Formula	Symmetry	System	Functional	Remark	Result
gas-phase dissociative ionization e⁻ + BMe3(thf) → BMe2(thf)⁺ + CH3 + 2 e⁻	-	thf: tetrahydrofuran	CCSD(T)//ωB97X-D3(BJ)	not checked against measurements	thermochemical threshold Eth(0 K) 8.09 eV
oxidation of the Si-Si bond in the SiGe cluster model Si(OH)3-Si(SiH3)2GeH3 by aqueous H2O2	-	3 further explicit waters, etchant at 1 mol/L, multistep oxidation	PBE0-D3(BJ)/SMD//B3LYP-D4	this method missed its lab check	Gibbs free energy of activation ΔG‡ at 25 °C for the greatest climb from the reactants or any previously reached minimum 86.4 kJ/mol; log10 of the Eyring rate constant per bond (s⁻¹) at 25 °C and 1 M etchant -2.4
reaction RuCp2* → Ru(Cp)* + (Cp)* on Al-terminated RuAl(100) precovered with 2.5 (Cp) per nm²	-	1.61 nm² cell	RPBE//rev-vdW-DF2	only an estimate, as no saddle converged	apparent activation barrier, referenced to the gas-phase reactant 4.08 eV
gaseous Ru(acac)2(CO)2	-	name: bis(acetylacetonato)dicarbonylruthenium	binary-encounter-Bethe (BEB) theory on G0W0 levels//ωB97X-D3(BJ)	not checked against measurements	maximum total electron-impact ionization cross section 44.6 Å²; electron energy E_max at peak ionization cross section 80 eV
aqueous Al-P scission with HBr as the etching species (Al(OH)2(H2O)-PH2 cluster for AlP)	-	3 further explicit waters, etchant at 1 mol/L, its parts already together, a path on which the metal first binds the new group	ωB97M-V/C-PCM//B3LYP-D4	this method missed its lab check; the change with temperature is unreliable; the metal has fewer neighbors than in many solids, so may react far more easily than its film; the metal may hold too few waters; ωB97M-V's barriers on metals are below measured ones	log₁₀(k_TST/s⁻¹) per bond (80 °C, [preassociated etchant] = 1 M) 7.2
gallium antimonide	-	strontium at the gallium position	r²SCAN+rVV10 with HSE06 band edges	an unsure finite-size correction; not converged with the cell's size; spin-orbit coupling matters here, and is left out; a charge may not be stable; this method missed its lab check	(0/+) thermodynamic transition level above the valence band edge 0.13 eV; (0/+) thermodynamic transition level below the conduction band edge 0.75 eV
diamond(100)-(2×1), with one H on each dimer atom, after adsorbing 1.0 HCl per nm²	-	reaction HCl(g) → HCl(surface, split or whole), 1.01 nm² cell	RPBE//r²SCAN+rVV10	r2SCAN+rVV10 missed its lab check on metals; a rebuilt layer, which a real surface needn't reach	integral reaction energy at this coverage, averaged from zero coverage 1.80 eV
aqueous-phase scission of the tantalum–oxygen bond in TaO(OH)2-OTaO(OH)2 (a molecular model for Ta2O5) by the HF2⁻ ion	-	3 further explicit waters, etchant at 1 mol/L, a path on which the metal first binds the new group	ωB97M-V/SMD//B3LYP-D4	this method missed its lab check; includes the metal's uptake of water; the metal may hold too few waters; forms with a further bridge, which can be much lower, were left out	G(INT3) − G(separated reactants) at 25 °C with the bond intact and a new non-water group bound to the metal -162.6 kJ/mol; fourth transition-state free energy with respect to infinitely separated reactants (2 hydrogen transfers, 25 °C) -104.5 kJ/mol; fourth-intermediate Gibbs energy measured from the separated reactants, with the bond whole and a new group other than water on the metal, 25 °C -136.5 kJ/mol; Gibbs free energy at 25 °C of the fifth transition structure (breaking Ta–O bond) referenced to the infinitely separated reactants -93.8 kJ/mol; Gibbs free energy of the product complex relative to the separated reactants at 25 °C -131.5 kJ/mol
substitutional N on the O site in amorphous Ga-Zn-O (Ga:Zn = 5:1)	-	at an O site originally bonded to Ga at 1.81 Å, Ga at 1.92 Å, Zn at 2.02 Å	DD-PBE0	a learned potential made the glass; not checked against measurements, and a related check on crystals missed; a single hole may be bound too weakly; one site in one model	(0/+) thermodynamic transition level below the conduction band edge 2.14 eV; (-/0) thermodynamic transition level below the conduction band edge 2.07 eV; (0/+) thermodynamic transition level above the valence band edge 2.56 eV; (-/0) thermodynamic transition level above the valence band edge 2.63 eV
α-Al2O3	R-3c	Os on Al's site, in its lowest form at each charge	HSE06	not checked against measurements	(-/0) thermodynamic transition level above the valence band edge 4.94 eV; pressure coefficient of the (0/-1) transition level relative to the valence band maximum 9 meV/GPa; d(EC − ET)/dp, 0/-1 level 42 meV/GPa
AlOs	Pm-3m	freestanding (100) thin film (t = 3.15 nm), 21 atomic layers, both faces Al-terminated, 300 K, current along [010]	PBEsol on rescaled r²SCAN geometries	not checked against measurements	ballistic conductance divided by width (Gb/W) 45.9 G₀/nm; ballistic conductance per unit cross-sectional area 1.13 ×10¹⁵ S/m²; bulk-normalized ballistic conductance per area 0.894; conductivity normalised by its bulk value at the same constant τ 0.817
iridium oxide	P42/mnm	sodium hopping between interstitial positions	r2SCAN	not checked against measurements	migration barrier Em (∥ [001]) 0.23 eV; upper bound on the barrier to 3D long-range migration, Em 3.32 eV; solution energy at the highest saddle point, relative to bulk Na 1.35 eV
reaction Hf(N(CH3)2)4(g) + SiH2Cl2(g) → HfSi(s) + 4 CH3NCH2(g) + 2 H2(g) + 2 HCl(g)	-	-	rev-vdW-DF2	this method missed its lab check, putting depositions too far uphill	electronic energy of reaction 6.46 eV; ΔrG at 200 °C, pi = 1 bar for every gas 1.89 eV; ΔrG at 300 °C, pi = 1 bar for every gas 1.08 eV; ΔrG at 400 °C, pi = 1 bar for every gas 0.27 eV
Q³ α-cristobalite SiO2(101) surface (4.9 SiOH nm⁻²)	-	band of the symmetric C-H stretch of CH3 bonded to O (3 modes per cell) at the reacting site before the step O-Hf(OMe)3* → O-HfH(OMe)2* + H2C=O (earlier: Hf(OMe)4 monomer binds at O-H and loses OMe as MeOH), 1.6 nm² cell	rev-vdW-DF2	such values missed their lab check in r2SCAN+rVV10	intensity-weighted average harmonic wavenumber 2906 cm-1
platinum dialuminide	Fm-3m	O bound to the Pt vacancy	PBEsol on rescaled r²SCAN geometries	not checked against measurements; the lowest interstitial has a host atom off its site, which may take a high barrier to reach; in the undisturbed crystal it would dissolve less, bind to vacancies more strongly and perhaps move faster	log10 of the vacancy-to-host-atom ratio at which half of the oxygen is trapped at 100 °C -21.1; log10 of the vacancy-to-host-atom ratio at which half of the oxygen is trapped at 400 °C -11.7; log10 of the vacancy-to-host-atom ratio at which half of the oxygen is trapped at 800 °C -7.4
third saddle point in the aqueous-phase reaction of F⁻ with the Al-N bond of Al(NH2)2(NH3)-NHAl(NH2)2(NH3) (AlN cluster model)	-	3 further explicit waters, etchant at 1 mol/L, a path on which the metal first binds the new group; at this point: Al-N breaks	ωB97M-V/SMD//B3LYP-D4	-	Wiberg index of the scissile Al–N bond to the leaving group 0.08; IAO partial charge of the central Al 1.42 e; IAO partial charge of the leaving nitrogen atom -1.08 e
antiferrodistortive strontium titanate	-	osmium at the titanium position, net spin 2 μB at charge +2 and 3 μB at charge +1	DD-r²SCAN	depends on the cell's size; may include a distortion of the host itself	(+/2+) thermodynamic transition level above the valence band edge 1.39 eV; (+/2+) thermodynamic transition level below the conduction band edge 2.36 eV
Sn segregated at the Σ5 (310)[001] symmetric tilt grain boundary in fcc Ir	-	substituting on the most open Ir site, one solute atom per 0.94 nm²	r2SCAN	this method missed its lab check	impurity segregation energy with respect to the substitutional position in bulk Ir (negative = attractive) -1.11 eV
hydroxylated (-111) surface of monoclinic HfO2 with 2.3 terminal and 2.3 bridging OH groups per nm²	-	C atom (in C9H23HfN3; bonded to H, N and C) of the adsorbed product of the step O-Hf(NEtMe)3* + O → O-Hf(NEtMe)2(NMeCHMe)* + OH (earlier: Hf(NEtMe)4 binds at O-H and loses NEtMe as HNEtMe), coverage 0.76 per nm²	PBEsol ΔSCF on r²SCAN+rVV10 geometries	not checked against measurements; the product may have lower forms; about the mean of a spin-split line	C 1s chemical shift referenced to the carbon atom bonded to 2 H, N and C in the free tetrakis(ethylmethylamido)hafnium molecule -1.26 eV
the aqueous cleavage of the Si-Cl bond of SiH3-Cl by HF2⁻	-	3 further explicit waters, etchant at 1 mol/L, associative path	DLPNO-CCSD(T)/CBS//B3LYP-D4 plus ωB97M-V/SMD solvation	this method missed its lab check; no saddle was found, so a constrained structure stands in for it	Gibbs energy at 25 °C of the second transition state, where the silicon–chlorine bond breaks, referenced to infinitely separated reactants -18.1 kJ/mol
a-InGaZnO4 (cooling rate 3 K/ps)	-	O atom (neighbours Ga at 1.86 Å (which has 4 O), Ga at 1.89 Å (4 O), In at 2.17 Å (4 O); 2.4 Å from the defect) at an O vacancy (charge 0; the missing O was bonded to 2 In and 1 Ga; nearest metals In at 1.4 Å, In at 2.3 Å, Ga at 2.4 Å, In at 3.1 Å and Zn at 3.2 Å)	r2SCAN	such values missed their lab check; a learned potential made the glass	¹⁷O quadrupole coupling constant (C_Q) 4.30 MHz; EFG asymmetry parameter η 0.45
O interstitial near the Al2O3/4H-SiC(0001) interface	-	5.0 Å into the 4H-SiC from interface 2, the C face, (000-1), of 4H-SiC against Al2O3, bonded to 1 C + 2 Si at charge +2, bonded to 3 Si at charge -2	HSE06	one site in one model; this method missed its lab check; includes rebonding	Franck–Condon level for +1 → 0 above the valence band top of 4H-SiC 2.02 eV; lattice relaxation energy following the vertical +1 → 0 transition 1.89 eV; ΔQ (+1/0) 3.8 amu^½ Å
amorphous In-Ga oxide (In:Ga = 2:1)	-	In atom (with a share of the trapped electrons; neighbours O at 2.17, 2.21, 2.23, 2.34 and 2.37 Å; nearest metal Ga at 3.08 Å; 1.86 Å from the defect) at an O vacancy (charge 0; the missing O was bonded to 2 In and 1 Ga; nearest metals Ga at 1.5 Å, In at 1.9 Å, In at 2.4 Å, In at 3.2 Å and Ga at 3.3 Å)	r2SCAN	not checked against measurements; a learned potential made the glass; with the core hole its sign may differ	initial-state ΔBE(In 1s) vs. the In mean in the defect-free film 0.17 eV; initial-state In 1s core-level binding energy shift relative to the same atom in the defect-free structure 0.54 eV
Si3Ge (P-4m2) with B on 0.521% of the Si sites (1.9×10²⁰ cm⁻³)	-	ordered alloy, periodic array of neutral dopants, site beside 4 Si, at the undoped r2SCAN lattice, site symmetry -42m, no spin-orbit coupling	LAK on r²SCAN geometries	not checked against measurements; another form is close in energy, and other methods may prefer it	VBM energy of the doped crystal relative to the pristine VBM, after alignment at the host cores 0.029 eV; band-unfolding weight of the VBM state 98 %; B-projected weight of the valence-band edge 0.8 %; doping-induced conduction band edge shift (aligned at the host cores) 0.010 eV; Bloch character retained by the conduction band edge 100 %; boron character of the conduction band edge 0.0 %
reaction AlFI* → AlF* + I* on Al-terminated D023-ZrAl3(110)	-	-	r²SCAN+rVV10//rev-vdW-DF2	this method puts whole depositions too far uphill	reaction energy E_rxn, non-interacting separate adsorbates 0.04 eV
gas-phase reaction In(CH3)3 + H2O2 → In(CH3)2(OOH) + CH4	-	-	CCSD(T)//ωB97X-D3(BJ)	-	ΔrH(298 K) -83.1 kJ/mol
molybdenum disilicide	P6222	C40 structure, in tension along [2-1-10], other stresses relaxed	r2SCAN	treated as a metal, though r2SCAN gives it a small gap	volume change at 15% tensile strain 10.3 %; volume change at 17.5% tensile strain 11.9 %; volume change at 20% tensile strain 13.4 %; volume change at 22.5% tensile strain 14.9 %
zircon-type ZrSiO4	-	silver at the silicon position, in the growth that favours it most, with chemical potentials relative to the elements of 0 eV for Ag and -7.11 eV for Si	r²SCAN with HSE06 band edges	not converged with the cell's size; not checked against measurements	formation energy (charge +2, Fermi level at VBM) 3.26 eV; formation energy (charge +1, Fermi level at VBM) 4.58 eV; formation energy (charge 0, Fermi level at VBM) 5.74 eV; formation energy (charge -1, Fermi level at VBM) 7.51 eV; formation energy (charge -2, Fermi level at VBM) 10.58 eV; formation energy (charge -3, Fermi level at VBM) 14.71 eV
an O vacancy with added H near the interface of monoclinic HfO2(001) on amorphous SiO2	-	2.5 Å into the monoclinic HfO2 from interface 1	HSE06	one site in one model; a nearby site is lower; a lower state of another sort isn't counted; not checked against measurements	energy released on binding a free H atom, with the defect in charge state +1 both before and after 3.61 eV; binding energy (positive if bound) relative to a free H atom (Fermi level at mid-gap of monoclinic HfO2) 2.85 eV
reaction Al(N(CH3)2)* → Al* + N(CH3)2* on Al/Cu-terminated η2-CuAl(001) (axes b < c < a)	-	-	harmonic transition-state theory on RPBE//rev-vdW-DF2	-	decadic logarithm of the forward rate coefficient in s⁻¹ at 200 °C 5.8; decadic logarithm of the forward rate coefficient in s⁻¹ at 300 °C 7.3; decadic logarithm of the forward rate coefficient in s⁻¹ at 400 °C 8.3; log10 of the reverse reaction rate per site in s⁻¹ at unit coverages and 300 °C 8.4
one Se atom on free-standing h-BN monolayer with a four-atom pore (one N plus its three neighbours removed) lined by 6 substitutional O	-	-	r²SCAN+rVV10	barely checked against measurements; a site away from the opening is lower	E_ads at the preferred site (vs. isolated atom, > 0 if bound) 0.26 eV; energy relative to an adatom on the pristine sheet, at its deepest site 0.18 eV
gas-phase reaction of RhCl3 with N2H4 giving the oxidative-addition product Rh(NH2)2Cl3	-	-	transition-state theory with Eckart tunneling on r²SCAN-D4//ωB97X-D3(BJ)	the same calculation in ωB97M-V missed its lab check on rates; a ground state's spin is unsure; spin-contaminated; may be far slower at low pressure; the pair may be trapped as a complex	base-10 logarithm of the limiting high-pressure rate constant k∞ in cm³ molecule⁻¹ s⁻¹ at 100 °C -9.4; base-10 logarithm of the limiting high-pressure rate constant k∞ in cm³ molecule⁻¹ s⁻¹ at 200 °C -9.4; base-10 logarithm of the limiting high-pressure rate constant k∞ in cm³ molecule⁻¹ s⁻¹ at 300 °C -9.7; base-10 logarithm of the limiting high-pressure rate constant k∞ in cm³ molecule⁻¹ s⁻¹ at 400 °C -10.1